* V3RuO8 [Cmmm]: PET-OMat-S (machine-learned potential) (remark: doubtful: it relaxed to a cell whose proportions differ from the given one's by over 8%) average volume per atom 10.4 Å³/atom
* HfZrSe4 [P-4m2]: GGA-PBEsol average volume per atom 23.1 Å³/atom